First-principles data

With HSE06, we obtain for ordered In$_{0.4}$Al$_{0.6}$As (I$\bar{4}$m2) a calculated band gap of 1.7 eV.
In the lab, unstrained FeSi2 (Cmce) shows a band gap of 0.88 eV (thermal gap extrapolated to 0 K, intrinsic range, resistivity vs temperature). With GW (G₀W₀@PBEsol), we obtain for FeSi2 (Fm-3m) (+2.4% biaxial strain in the (001) plane) a calculated band gap of 0.0 eV.
With PBEsol, we obtain for ScCdSe$_{2}$ (P4/mmm) an elastic constant C13 of 41.42 GPa, an elastic constant C33 of 136.4 GPa, an elastic constant C44 of 9.99 GPa, a Drude plasma energy (mean over directions) of 4.594 eV, a Drude plasma energy (in the basal plane) of 4.903 eV and a Drude plasma energy (along c) of 3.905 eV.
Calculations on Ni$_{2}$GeS$_{4}$ (I$\bar{4}$2m) with r2SCAN+rVV10 (remark: doubtful: a missing or small moment may come from starting with too little spin, or none) yield an energy of formation of -0.4 eV/atom.